Compound	Symmetry	System	Method	Exfoliation energy in HSE06 without a dispersion term [meV/Å²]
CoHPO3·H2O	Ama2	scheme: MBD-FI, parts: layers	HSE06 without dispersion (on r2SCAN+U+rVV10's structures)	-3.4
BiS2	C2/m	scheme: MBD-FI, parts: layers	HSE06 without dispersion (on r2SCAN+rVV10's structures)	14.9
r-BS	-	scheme: MBD-FI, parts: layers	the tool for HSE06 with many-body dispersion	-4.5
Te4O9	R-3	scheme: MBD, parts: layers	HSE06 without dispersion (on r2SCAN+D4's structures)	5.0
VO2F·H2O	Pc, No. 7	scheme: MBD-FI, parts: layers	HSE06 without dispersion (on r2SCAN+rVV10's structures)	22.4
hexagonal GaS	-	scheme: MBD-FI, parts: layers	HSE06 without dispersion (on r2SCAN+rVV10's structures)	-2.3
Cu(NO3)2	P21/c, No. 14	scheme: MBD-FI, parts: layers	HSE06 without dispersion (on r2SCAN+U+rVV10's structures)	-2.5
VO2(IO3)	Pc, No. 7	scheme: MBD-FI, parts: layers	HSE06 without dispersion (on r2SCAN+D4's structures)	9.7
ScTe3	P21/m, No. 11	scheme: MBD-FI, parts: layers	HSE06 without dispersion (on r2SCAN+D4's structures)	1.2
Cr4Si2O9F2	P321, No. 150	scheme: MBD-FI, parts: layers	HSE06 without dispersion (on r2SCAN+U+rVV10's structures)	-3.2
Ta4Se9	R3m, No. 160	scheme: MBD-FI, parts: layers	HSE06 without dispersion (on r2SCAN+D4's structures)	0.8
CdSnO2(OH)2	C2/m	scheme: MBD-FI, parts: layers	HSE06 without dispersion (on r2SCAN+rVV10's structures)	42.9
1T-HfTe2	P-3m1, No. 164	scheme: MBD-FI, parts: layers	HSE06 without dispersion (on r2SCAN+D4's structures)	1.0
Zr2TeI2	P63/mmc, No. 194	scheme: MBD-FI, parts: layers	the tool for HSE06 with many-body dispersion	-1.8
Ti2Nb4N3Cl6	C2/m, No. 12	scheme: MBD-FI, parts: layers	HSE06 without dispersion (on r2SCAN+D4's structures)	-2.2
Sn2TeSe	Pmc21, No. 26	scheme: MBD-FI, parts: layers	HSE06 without dispersion (on r2SCAN+rVV10's structures)	10.9
1T-CrTe2	P-3m1, No. 164	scheme: MBD-FI, parts: layers	HSE06 without dispersion (on r2SCAN+rVV10's structures)	4.0
Co2ReO4(OH)3	P-3, No. 147	scheme: MBD-FI, parts: layers	HSE06 without dispersion (on r2SCAN+U+rVV10's structures)	-1.9
Li2Ge(OH)6	P-3, No. 147	scheme: MBD-FI, parts: layers	HSE06 without dispersion (on r2SCAN+rVV10's structures)	14.0
Nb3Si2Se4S2F6	P3, No. 143	scheme: MBD-FI, parts: layers	the tool for HSE06 with many-body dispersion	-1.7
MgSnO2(OH)2	C2/m	scheme: MBD-FI, parts: layers	HSE06 without dispersion (on r2SCAN+rVV10's structures)	45.0
Zn(NH2)F	Pmm2	scheme: MBD-FI, parts: layers	HSE06 without dispersion (on r2SCAN+rVV10's structures)	21.0
HgV2O6	P-1	scheme: MBD-FI, parts: layers	HSE06 without dispersion (on r2SCAN+rVV10's structures)	6.9
Na2Ge(OH)6	R-3, No. 148	scheme: MBD-FI, parts: layers	HSE06 without dispersion (on r2SCAN+rVV10's structures)	4.6
TaSeBr	C2/m, No. 12	scheme: MBD-FI, parts: layers	the tool for HSE06 with many-body dispersion	-3.3
BaCrP	P4/nmm, No. 129	scheme: MBD-FI, parts: layers	HSE06 without dispersion (on r2SCAN+rVV10's structures)	15.1
α-Sb2Te3	-	scheme: MBD-FI, parts: layers	HSE06 without dispersion (on r2SCAN+rVV10's structures)	1.4
GeS2	P-3c1	scheme: MBD-FI, parts: layers	the tool for HSE06 with many-body dispersion	-3.2
Mn13V2O30	R-3, No. 148	scheme: MBD-FI, parts: layers	HSE06 without dispersion (on r2SCAN+U+rVV10's structures)	-2.3
CoMoTeO6	P21212	scheme: MBD-FI, parts: layers	HSE06 without dispersion (on r2SCAN+U+rVV10's structures)	1.9